PbLa2SnO6 (R3, rhombohedral) was studied in hybrid DFT (HSE06), where its computed smallest direct gap equals 3.961 eV, its directional harmonic mean hole mass ⟨1/m_h*⟩⁻¹ equals 1.921 m_e, its Voigt–Reuss–Hill shear modulus equals 36.94 GPa, its E_Hill equals 97.84 GPa, its single-crystal elastic constant C11 equals 199.1 GPa and its single-crystal elastic constant C12 equals 114.6 GPa. FeRu3Ga12 (Amm2, orthorhombic) was studied in DFT-PBEsol, where its computed smallest direct gap equals 0.637 eV. Within DFT (r2SCAN), Mg4Hg2Te3S3 (P1) is found to have a computed smallest direct gap of 1.492 eV. lithium hexafluoroantimonate (LiSbF6) (Fm-3m, cubic) was studied in DFT (LDA), where its computed smallest direct gap equals 5.320 eV.